Computed values

formula  symmetry  case  method  remark  result  expt.
orthorhombic Ag₂Sr₂AsPO₈  Amm2  -  WC  -  formation energy per atom -1.95 eV atom⁻¹  -
YAgSSe  P21  -  rMS-RPBEl  -  directionally averaged hole effective mass (harmonic mean) 0.553 m_0  -
rhombohedral SrB₂HfO₆  R-3c  -  SevenNet-l3i5 (machine-learned potential)  -  bulk elastic modulus 101 GPa  -
delta-titanium nitride  -  +1.5% (001) biaxial strain  DFT (PBEsol)  -  calculated band gap 0.00 eV  unstrained TiN (rock-salt (B1), Fm-3m): band gap 0 eV (a metal, no gap)
monoclinic AgCuSc₂Se₄  Cm  at a pressure of 6 GPa  LAK  -  calculated lowest direct bandgap 1.126 eV  -
Sc2InN3  I4/mmm  -  PBEsol on HSE06 bands + SOC  doubtful  hole mobility perpendicular to the c axis at 300 K 215.4 cm²/(V s); 300 K hole mobility along the crystallographic c axis 3.139 cm²/(V s); mean mobility of holes parallel to the strained plane at 300 K 215.4 cm²/(V s); mobility of holes along the normal to the strained plane at T = 300 K 3.139 cm²/(V s)  -
hexagonal RhAg₃  P6₃/mmc  -  r2SCAN meta-GGA  -  phonon-limited basal-plane resistivity at 300 K 9.418 micro-ohm cm; c-axis electron-phonon resistivity at 300 K 22.75 micro-ohm cm; electron-phonon coupling parameter 0.176; electron mean free path λ (300 K) 29.39 nm  -
trigonal Sr₂SH₂  P-3m1  -  SCAN+rVV10  -  formation energy per atom -1.39 eV atom⁻¹  -
rhombohedral PbSi₈C  R3m  -  PET-OMat-S (machine-learned potential)  -  C44 30.12 GPa; ν (Hill average) 0.332; speed of sound (longitudinal, polycrystalline) 5.564 km/s; polycrystalline shear wave velocity 2.791 km/s; elastic Debye temperature θD 343.9 K  -
Sc2TeSe  R3m  -  HSE06 hybrid DFT  doubtful: it includes the strain energy of another functional's geometry  energy relative to the P63/mmc phase 28.74 meV/atom  -
monoclinic ZnCaSrTeO₆  Cm  -  HSE06 hybrid DFT  -  formation energy per atom -2.04 eV atom⁻¹  -
RuNi3Al4  Im-3m  -  DFT (PBEsol)  -  ν (Hill average) 0.318; speed of sound (longitudinal, polycrystalline) 6.607 km/s; polycrystalline shear wave velocity 3.412 km/s; elastic Debye temperature θD 495.0 K  -